Computed values

Y6ScInN8 (C2/m) / GGA-PBEsol / E_f: -1.63 eV/atom
CdHgTe2 (Cm) / r²SCAN / K0: 40 GPa
Ga2AlPAs2 (P3m1), (11-20)-plane biaxial strain: -1.5% / r²SCAN / lattice parameter a: 3.925 Å / length of lattice vector c: 9.555 Å / density: 4.471 g/cc / average nearest-neighbor distance ⟨dNN⟩: 2.385 Å / shortest Ga–X distance (X in the first shell): 2.349 Å / first-shell Ga bond distance (max.): 2.428 Å
Cr3MnSi4 (R3), -1.6% biaxial strain in the (0001) plane / LDA / DOS near EF (about ±0.2 eV): 1.062 states/eV per atom / spin polarization P close to the Fermi level: 2.97 % / energy difference ΔE with respect to the unstrained lattice: 9.266 meV/atom / average in-plane stress (σxx + σyy)/2 (tensile > 0): -7.886 GPa
HfTiSi2O8 (I-4m2), (001)-plane biaxial strain: +2.4%, cell clamped out of plane / GGA-PBEsol / computed band gap: 2.29 eV
GeBiGaTe4, sheet, on the lattice of GeBiSbTe4 / rev-vdW-DF2 / computed band gap: 0.00 eV
ZnFeTe2 (Pmmm) / GGA-PBEsol / total magnetic moment per atom: 0.00 Bohr magnetons per atom
LiCr2InF8 (I422), (001)-plane biaxial strain: +2.4%, cell clamped out of plane / GGA-PBE (remark: doubtful) / directionally averaged hole effective mass (harmonic mean): 5.091 m0
TaTi2C2N (P-3m1) / PW91 / DOS near EF (about ±0.2 eV): 0.354 states/eV per atom
Ta2NbCN2 (Imm2), (001)-plane biaxial strain: -2% / GGA-PBE / lattice parameter a: 5.754 Å / b-axis length: 9.047 Å / length of lattice vector c: 5.301 Å / density: 11.91 g/cc / average nearest-neighbor distance ⟨dNN⟩: 2.086 Å / shortest C–X distance (X in the first shell): 2.090 Å
WCoNi2Si8 (P2/m) / SevenNet-l3i5 (machine-learned potential) / E_f: -0.33 eV/atom
NiGa2SnO6 (P-6m2) / GGA-PBEsol / E_f: -1.35 eV/atom
Na3CuV3O8 (P-1) / PBE+U / total magnetic moment per atom: 0.33 Bohr magnetons per atom
MgN2 (I4/mmm) / PET-OMAD-S (machine-learned potential) / V/N: 9.6 Å^3/atom
MgTi2O5 (Pmmn) / WC / computed direct gap Eg,dir: 3.140 eV; vs observed: MgTi2O5 (pseudobrookite, Cmcm): band gap = 3.4 eV
Fe2CoPd (I4/mmm) / PET-OMat-S (machine-learned potential) (remark: without LO-TO splitting) / highest phonon wavenumber at q = 0 (without LO–TO splitting): 249 cm⁻¹
HfTe2 (P-3m1), same cell size and shape as PdTe2 / PBE+D3(BJ) / average nearest-neighbor distance ⟨dNN⟩: 2.758 Å / average Hf-site bond length (6 nearest neighbors): 2.758 Å
HfSnS2Se2, sheet / r²SCAN / average nearest-neighbor distance ⟨dNN⟩: 2.590 Å / thickness between the outermost atoms: 3.183 Å / lattice parameter a: 3.721 Å / b-axis length: 6.521 Å / average Hf-site bond length (6 nearest neighbors): 2.622 Å
AlB7P8 (Imm2) / PBE+D3(BJ) / computed direct gap Eg,dir: 0.762 eV
WMoO6 (P4mm) / r²SCAN (remark: doubtful: it includes the strain energy of another functional's geometry) / E_f: -2.17 eV/atom
Rb5AgTe3 (P-62m) / PET-OMat-S (machine-learned potential) / V/N: 50.3 Å^3/atom
GaP (R-3m), (11-20)-plane biaxial strain: -0.5% / r²SCAN / total (electronic + ionic) dielectric constant: 12.1; vs observed: unstrained GaP (cubic, F-43m): static permittivity = 11.11
Be2ZnCdO4 (Pm), ε_[100] = -1.5%, uniaxial / GGA-PBEsol / energy difference ΔE with respect to the unstrained lattice: 1.378 meV/atom / uniaxial stress (tension positive): -2.632 GPa
EuIr3Pb6 (Cmcm) / PBE+U / total magnetic moment per atom: 0.00 Bohr magnetons per atom
Mg2AsCl (P3m1), (0001)-plane biaxial strain: +2.4%, cell clamped out of plane / GW (G₀W₀@LDA) / computed band gap: 2.01 eV
Li4Nb3Mn3Te2O16 (Cm), +2.4% strain along the [010] axis, no transverse cell relaxation / r²SCAN (remark: not the ground state) / largest on-site spin moment: 4.109 Bohr magnetons / energy difference ΔE with respect to the unstrained lattice: 4.242 meV/atom / uniaxial stress (tension positive): 4.372 GPa
MgSiO3 (R3c), +1.5% uniaxial strain along [0001] / GGA-PBEsol / energy difference ΔE with respect to the unstrained lattice: 1.979 meV/atom / uniaxial stress (tension positive): 4.833 GPa
Zn2SSe (P3m1), (0001)-plane biaxial strain: +2.25%, cell clamped out of plane / PBEsol+D3 / computed band gap: 1.55 eV
HfZrO4 (P-4m2), +1.12% shear strain between [110] and [001] / AM05 / electron effective mass: 0.81 m0
TaVC2 (P-6m2) / WC / DOS near EF (about ±0.2 eV): 0.567 states/eV per atom / mean Fermi velocity ⟨vF⟩: 4.457 10⁵ m/s
Cu12AlZnBi2 (P-6m2) / AM05 / DOS near EF (about ±0.4 eV): 0.313 states/eV per atom
SiS2 (P4_2/nmc), same cell size and shape as GeS2 / PBE+D3(BJ) / lowest optical-branch frequency at the BZ center (negative for an imaginary mode): 44.29 cm⁻¹ / mean electronic dielectric constant ε∞: 5.272 / n∞ (orientational average): 2.296